Simulation summary

Compound	Space group	System	Theory	Remark	Result
AuAl2	Fm-3m	interstitial Cl	r²SCAN + defect scattering theory	not checked against measurements; a host atom left its site as it relaxed; spin-orbit coupling would change it	residual resistivity increase per at.% of defects, dilute limit 14.9 μΩ cm per at.%
silicon (Si)	-	As_Si-Al_Si pair, charge 0, atom: As with 3 Si at 2.40 Å and 1 Al at 2.48 Å, part of the defect	HSE06 ΔSCF on r²SCAN geometries	such values missed their lab check; one k-point can split like atoms by about 0.3 eV	As 3d core-level binding energy shift relative to substitutional As on the Si site in charge state +1 -0.69 eV
amorphous In2O3	-	In atom (bonded to 6 O at 2.11 to 2.28 Å), defect-free, quenched sample 2	r2SCAN	such values missed their lab check, which had only other elements; a learned potential made the glass	¹¹⁵In quadrupole coupling C_Q (eQV_zz/h) 116 MHz; electric field gradient asymmetry parameter 0.71
Ca1 Pb1 Pd1	P-62m, No. 189	r2SCAN structure	HSE06 + Boltzmann transport with a constant mean free path	the same calculation in r2SCAN missed its lab check	apparent carrier concentration from the magnitude of the mean Hall coefficient at 295 K 1.45 ×10²² cm⁻³; μ_Hall/ℓ (T = 295 K, MFP ℓ in nm) 2.10 cm² V⁻¹ s⁻¹
the reaction Al(acac)* → Al* + acac* on Al-terminated RuAl(100)	-	acac: acetylacetonate	harmonic transition-state theory on r²SCAN+rVV10//rev-vdW-DF2	the same calculation in rev-vdW-DF2 missed its lab check on barriers	200 °C forward rate constant, log10(k/s⁻¹) 0.1; 300 °C forward rate constant, log10(k/s⁻¹) 2.7; 400 °C forward rate constant, log10(k/s⁻¹) 4.5; log10(k_rev/s⁻¹) at 300 °C, per site at unit coverages 12.5
silicon (space group Fd-3m) substitutionally doped with arsenic to 7.7×10²⁰ atoms/cm³ (1.56 atomic percent)	-	periodic array of neutral dopants, at the undoped r2SCAN lattice, no spin-orbit coupling	LAK on r²SCAN geometries	not checked against measurements	Fermi energy measured from the bottom of the conduction band 0.218 eV
non-crystalline In–Ga–Zn oxide with [In]:[Ga]:[Zn] = 1:1:2	-	In atom (neighbours O at 2.13, 2.13, 2.20, 2.21, 2.21 and 2.38 Å; nearest metal Zn at 2.94 Å; 4.74 Å from the defect) at an O vacancy (charge +1; the missing O was bonded to 1 Ga and 2 Zn; nearest metals Ga at 1.8 Å, Zn at 2.0 Å, Zn at 2.4 Å, Zn at 3.5 Å and Zn at 3.7 Å)	r2SCAN	a learned potential made the glass; this form is never the stable one in HSE06	s-like net spin within the atom's PAW radius 0.003 electrons; atomic p spin population (PAW sphere) 0.003 electrons; d-projected spin population within the atomic PAW sphere 0.001 electrons
zinc oxide (ZnO)	-	V_Zn-Ga_Zn pair, charge +1, spin 1, about Cs symmetry, nucleus: Zn with 4 O at 1.93 to 2.01 Å, 2.01 Å from the atom with the most spin, mean of 2 alike	r²SCAN on HSE06 geometries	-	quadrupole coupling constant of ⁶⁷Zn 11.4 MHz; net unpaired spin inside the atomic Voronoi polyhedron 0.016 electrons
wurtzite GaN	P63mc	O on N's site next to interstitial F, charge +1, spin 1/2, about C1 symmetry, nucleus: Ga with 4 N at 1.94 to 1.95 Å, 1.95 Å from the atom with the most spin	HSE06	this charge is never the stable one; the isotropic part lacks core polarization	principal value of A(⁶⁹Ga) closest to zero -74.1 MHz; ⁶⁹Ga principal hyperfine coupling constant (second largest in magnitude) -75.6 MHz; gallium-69 hyperfine parameter along the principal axis of strongest coupling -80.5 MHz
gaseous ZrCl2(OH)⁺	-	singlet, cation of: dichloro(hydroxo)zirconium	ωB97X-D3(BJ)	-	Hirshfeld charge of the zirconium atom 1.14 e; per-atom Cl Hirshfeld charge -0.05 e; Hirshfeld charge on the OH ligand -0.05 e
reaction Mo(CH2CHCH2)Cp(CO)2* + O* → MoCp(CO)2* + CH2CH(CH2)O* on Mo(110)	-	-	r²SCAN+rVV10//rev-vdW-DF2	the same calculation in rev-vdW-DF2 missed its lab check; only an estimate, as no saddle converged	activation energy relative to the separately adsorbed reactants 1.44 eV
a-InGaZnO4 at a low density of 5.24 g/cm³	-	O atom (bonded to 1 Ga and 2 Zn at 1.84 to 1.98 Å), defect-free, quenched sample 5	r²SCAN with semicore states	such values missed their lab check; a learned potential made the glass	¹⁷O C_Q 3.45 MHz
borophosphosilicate glass (Si28B6P4O75, B:P:Si = 3:2:14)	-	reaction Si-O + H2 → Si-H + H-O of one molecule with one Si-O bond, at one 1.62 Å bond picked for a low product, with the attacked Si bonded to 4 O, and the leaving O to 1 B and 1 Si at an angle of 121° to the bond, before the molecule comes	r²SCAN+rVV10	the glass is a bond-switching model	Bader atomic charge Q of the attacked silicon centre 3.26 e; Bader charge on the leaving O atom -1.61 e
scandium trialuminide (Al3Sc)	Pm-3m, No. 221	Zr substituting for Sc at the (111) antiphase boundary, with a shift of 1/2[1-10]	r2SCAN	not checked against measurements	segregation energy at the site closest to the fault plane (negative = bound) -0.067 eV; Δγ per 1% of sites (dilute random solution estimate) -1.0 mJ/m²
rhodium (Rh)	Fm-3m, No. 225	free-standing (111) slab, 2.2 nm thick,, 10 atomic layers, 300 K, current along [1-21]	PBEsol on rescaled r²SCAN geometries	not checked against measurements; functionals differ widely on its moments	width-normalised Sharvin conductance G_Sh/W 52.4 G₀/nm; ballistic electrical conductance divided by cross-section area 1.86 ×10¹⁵ S/m²; bulk-normalized ballistic conductance per area 0.801; bulk-normalized conductivity (CRTA, same τ as bulk) 0.660
SF4 on Ru(0001) with every fcc hollow filled by H	-	coverage 0.99 per nm², intact	r²SCAN+rVV10	-	q_ads (Bader, net) -0.05 e; ΔΦ 0.18 eV
2H-MoTe2 (P63/mmc) with P on 6.25% of the Te sites (1.6×10²¹ cm⁻³)	-	bulk layered crystal, periodic array of neutral dopants, at the undoped r2SCAN+rVV10 lattice, no spin-orbit coupling	r²SCAN on r²SCAN+rVV10 geometries	not checked against measurements; its carriers are neither clearly free nor bound	energy of the conduction valley at K relative to the band edge (undoped host) 0.139 eV; change on doping in the energy of the conduction valley at K relative to the band edge -0.134 eV; depth of the valence valley at K below the valence band edge (undoped host) 0.071 eV
As_Se defect in a free-standing 2H-MoSe2 monolayer	-	-	HSE06	such sites, shapes and spins missed their lab check	shortest As–Mo bond length, charge state -1 2.54 Å; Bader charge of the As atom in charge state -1 -0.34 e
Y/Mo-codoped ZrO2 in the antipolar Pbca phase, 12.5 cation% Y and 6.25 cation% Mo	-	stress-free, one quasi-random Zr26Y4Mo2O64 cell	r²SCAN+rVV10	-	effective CN of O 3.3; average bond length of O 2.133 Å
amorphous HfO2 with 6.7×10¹⁴ OH/cm²	-	reaction [C2H5O]* + Ru(EtCp)2 → EtCp* + [C2H5O]Ru(EtCp) (Ru(EtCp)2 = bis(ethylcyclopentadienyl)ruthenium) at a full inhibitor layer of ethanol (bound by EtOH + OH* → C2H5O* + H2O; 5.9 per nm²), less one molecule per cell,, 1.19 nm² cell, gas at 10 Pa	transition-state theory on r²SCAN+rVV10	not checked against measurements; from a constrained structure, not a true saddle; one patch of a glass that a learned potential made; with estimated vibrations	log10 of the forward prefactor in s⁻¹ at 250 °C, with the adsorbed state as the initial state 12.5; log10 k_fwd (k_fwd in s⁻¹, adsorbed reactant) at 250 °C -39.7
CCO* dissociation into CO* and C* on Ni(111)	-	-	r²SCAN+rVV10//rev-vdW-DF2	the same calculation in rev-vdW-DF2 missed its lab check	activation energy from the adsorbed reactant 1.04 eV
electron-impact fragmentation of SnCl(OH)3 gas into the cation Sn(OH)3⁺ and the atomic anion Cl⁻	-	-	ωB97M-V//ωB97X-D3(BJ)	not checked against measurements	0 K thermochemical limit for the reaction 8.22 eV
molybdenum phosphide (MoP)	P-6m2, No. 187	free-standing (10-10) slab, 0.56 nm thick,, 4 atomic layers, unlike faces with the top one P-terminated	RPBE on rescaled r²SCAN geometries	this method missed its lab check on elements' work functions	(Φ_top + Φ_bottom)/2 4.61 eV
non-crystalline In–Ga–Zn oxide with [In]:[Ga]:[Zn] = 1:2:1	-	Zn atom (bonded to 5 O; 2.74 Å from the defect) at interstitial H (charge +1; as a hydroxyl; nearest metals Ga at 2.5 Å, In at 2.7 Å, Zn at 2.7 Å, In at 2.9 Å and Ga at 2.9 Å)	HSE06 on r²SCAN geometries	such values missed their lab check; a learned potential made the glass	QCC C_Q for Zn-67 20.3 MHz
cleavage of free CH3CF3⁺ into CF3CH2 and H with the charge retained on the H fragment	-	parent molecule: 1,1,1-trifluoroethane	ωB97M-V//ωB97X-D3(BJ)	not checked against measurements	dissociation energy D_0 5.70 eV
MoSi2	I4/mmm	free-standing 0.68 nm thick (110) film, 3 atomic layers, 300 K, current along [1-10]	r2SCAN	not checked against measurements	ballistic-limit G/W (chemical potential shift Δμ = -0.2 eV) 5.41 G₀/nm; ballistic-limit G/W (chemical potential shift Δμ = -0.1 eV) 5.47 G₀/nm; ballistic-limit G/W (chemical potential shift Δμ = +0.1 eV) 5.39 G₀/nm; ballistic-limit G/W (chemical potential shift Δμ = +0.2 eV) 4.86 G₀/nm
5-atom In cluster on the unpassivated (001) surface of β-Mo2N-type tetragonal W2N	-	unreacted with the surface	RPBE	the same calculation in r2SCAN+rVV10 missed its lab check; the surface is metastable, as it has a lower form	energy of the heaped or upright form less the flat-lying form 0.42 eV
the gas-phase reaction CrO2Me2 → CrO2Me + Me	-	-	a collision-limit estimate on ωB97M-V//PBE0-D3(BJ)	not checked against measurements	log10 of the upper-bound first-order rate constant (s⁻¹) in the high-pressure limit at 200 °C -5.4; log10 of the upper-bound first-order rate constant (s⁻¹) in the high-pressure limit at 300 °C -1.3; log10 of the upper-bound first-order rate constant (s⁻¹) in the high-pressure limit at 400 °C 1.6
reaction TiCpCl3* + H* → TiCl3* + CpH* on Si-terminated C49-TiSi2(021) (axes a < c < b)	-	-	RPBE//rev-vdW-DF2	only an estimate, as no saddle converged	activation energy relative to the separately adsorbed reactants 1.51 eV
the gas-phase dissociative ionization e⁻ + W(NtBu)2 → W(NtBu) + NtBu⁺ (rearranged) + 2 e⁻	-	-	PBE0-D3(BJ)//ωB97X-D3(BJ)	not checked against measurements	0 K thermochemical limit for the reaction 11.24 eV
Be5 Hf1	P6/mmm, No. 191	r2SCAN structure	HSE06	-	ρ₀λ product along a (constant mean free path approximation) 16.8 ×10⁻¹⁶ Ω m²; ρ₀λ product along c (constant mean free path approximation) 22.4 ×10⁻¹⁶ Ω m²; ρλ (constant λ, from direction-averaged σ) 18.3 ×10⁻¹⁶ Ω m²
Sc-doped, O-deficient tetragonal HfO2 (P42/nmc) with Sc on 6.25% of cation sites and compensating vacancies on 1.56% of O sites	-	stress-free, one quasi-random Hf30Sc2O63 cell	HSE06 on r²SCAN+rVV10 geometries	the same calculation in r2SCAN+rVV10 missed its lab check	relative energy (polar Pca2_1 phase = 0) 55.4 meV per formula unit